Simulation summary

Within r²SCAN, Zr2MoSi2 [P4/mbm] is found to have a heat of formation of -0.8 eV atom⁻¹.
Within HSE06, PaGdO₄ [No. 141] is found to have a theoretical band gap of 4.4 eV.